Simulation summary

[r2SCAN+rVV10] Ca3Ti2O7 (100)/Sb2S3 (100) junction: work of separation = 0.453 J/m2, shortest distance across the interface = 2.03 Å, interface dipole Δ = -1.82 eV
[r2SCAN+rVV10] BaCu2O2 (100)/CaNb2O6 (100) junction: work of separation = 1.24 J/m2, shortest distance across the interface = 1.84 Å, interface dipole Δ = 2.15 eV
[r2SCAN+rVV10] TmN (100)/WSe2 (0001) junction: work of separation = 0.544 J/m2, shortest distance across the interface = 3.18 Å, interface dipole Δ = -0.439 eV
[r2SCAN+rVV10 with HSE06 band edges] AlInP2 (100) [zincblende (110)]/BaSnO3 (110) heterointerface: valence band lineup (AlInP2 measured from BaSnO3) = 2.86 eV, conduction band lineup (AlInP2 measured from BaSnO3) = 2.46 eV
[r2SCAN+rVV10 with HSE06 band edges] Fm-3m CeO2(111) on I41/a CaMoO4(112): valence band lineup (CeO2 measured from CaMoO4) = 0.296 eV, conduction band lineup (CeO2 measured from CaMoO4) = -1.05 eV
[r2SCAN+rVV10] I4/mmm In(101) on P-3m1 Ti2O(0001), fit 3: work of separation = 2.50 J/m2, shortest distance across the interface = 2.78 Å, work function difference (In minus Ti2O) = -0.849 eV
[r2SCAN+rVV10] ZrIr3 (100)/Cu2ZnSiTe4 (001) junction: shortest distance across the interface = 2.57 Å, interface dipole Δ = 0.300 eV
[r2SCAN+rVV10] MoB (001)/cubic SrZrO3 (100) junction (remark: this method failed a lab check: work of separation): work of separation = 1.36 J/m2